First-principles data

Compound; Symmetry; Functional; Remark; Mixing energy relative to Cd3SSeTe and Hg3SSeTe in the Imm2 structure [meV per atom]
Cd2 Hg1 S1 Se1 Te1; C2, no. 5; DFT (LDA); doubtful: it includes the strain energy of another functional's geometry; -5.966
Cd1 Hg2 S1 Se1 Te1; Imm2, no. 44; DFT (LDA); doubtful: it includes the strain energy of another functional's geometry; -15.3